DFT results

Compound	Symmetry	System	Functional	Remark	Result	experimental value
SrGeF6	Fm-3m, #225	-2.4% isotropic strain within the (111) plane	DFT-r2SCAN	-	calculated smallest direct gap 7.319 eV	-
CsKCd2SPo2	Cm, #8	-	DFT-PBEsol	-	calculated smallest direct gap 0.971 eV	-
Ti6SeO5	P-62m, #189	-	DFT-r2SCAN	-	formation energy -2.2 eV per atom	-
Hg3ZnS3Te	R3m	-	DFT-PBEsol	without LO-TO splitting	highest zone-center phonon 277 cm⁻¹	-
Pb3Si5	R3m, #160	-	DFT (LDA)	-	volume 25 Å³ per atom	-
chalcopyrite CdGeP2	I-42d	-	DFT-r2SCAN	-	lowest optical phonon at the zone centre (negative if imaginary) 64.76 cm⁻¹	-
ordered Mg0.75Cd0.25S	R-3m, #166	-	DFT-r2SCAN	-	volume 18 Å³ per atom	-
ZnTe	P63/mmc	-	LDA+SOC	-	calculated band gap 0.0 eV	ZnTe (zincblende, F-43m): band gap 2.3 eV
MgCdZn2Te4	P-42m	-	DFT-PBEsol	-	elastic constant C13 36.68 GPa; elastic constant C33 61.41 GPa; elastic constant C44 22.51 GPa; Poisson's ratio (Hill average) 0.327; longitudinal speed of sound in a polycrystal 3.560 km/s; transverse speed of sound in a polycrystal 1.803 km/s	-
FePdCu2	P4mm, #99	+2% axial strain along [100] at fixed cross-section	MGGAC	-	density of states within about 0.2 eV of the Fermi level 0.519 states/eV per atom; mean Fermi velocity 4.763 10⁵ m/s; spin polarisation near the Fermi level -46.67 %; largest spin moment on one atom 3.218 μB	-
BaSrLaTaO6	R3, #146	-	DFT (LDA)	-	electron effective mass 0.80 electron masses	-
Mg2Zn3S4Se	R3m, #160	using the Mg2Cd3S4Se cell parameters	DFT-r2SCAN	-	lowest optical phonon at the zone centre (negative if imaginary) 40.42 cm⁻¹	-
W4Nb3Mo	Cm, #8	-0.75% isotropic strain within the (001) plane	DFT-r2SCAN	-	density of states within about 0.2 eV of the Fermi level 0.464 states/eV per atom; energy relative to the unstrained cell 2.152 meV/atom; mean in-plane stress, positive in tension -2.727 GPa	-
La2CN2O2	P-3m1, #164	-	DFT-PBEsol	-	elastic constant C33 175.2 GPa; elastic constant C44 8.45 GPa; Poisson's ratio (Hill average) 0.399	-
GeB2ZrS3O3	P1, #1	-	r2SCAN+rVV10	-	formation energy -1.7 eV per atom	-
ScCuSi	P-62m	-	HSEsol	-	calculated band gap 0.0 eV	-